4H-SiC (P6₃mc, No. 186), magnesium–boron complex (Mg(Si)–B(Si)), 4H polytype, charge -2, spin 1/2, on the quasi-cubic site of Si and the quasi-cubic site of Si, about C1 symmetry, nucleus: Mg with 4 C at 2.07 to 2.20 Å, part of the defect, 2.2 Å from the atom with the most spin by DFT-HSE06 (remark: the isotropic part lacks core polarization) => smallest-magnitude principal value of the ²⁵Mg hyperfine tensor 3.05 MHz, ²⁵Mg A-tensor eigenvalue ranked second by absolute value 3.07 MHz, largest-magnitude ²⁵Mg A-tensor eigenvalue -7.30 MHz